DFT results

According to PBEsol on rescaled r2SCAN geometries, (100) cleavage through a layer of interstitial B in Mo in Im-3m (B areal density 2.52 nm⁻², i.e. 1 per 4 in-plane primitive cells, uncharged cell, interlayer spacing 1.58 Å at the cut) (remark: not checked against measurements; may be of another magnetic state) has a change in the rigid work of separation per B atom (from the pure crystal's) of -1.55 eV, a peak traction (in rigid separation, estimated at r2SCAN's peak opening) of 40.3 GPa and a relative change in the peak traction (from the pure crystal's, estimated at r2SCAN's peak opening) of -4.4 %.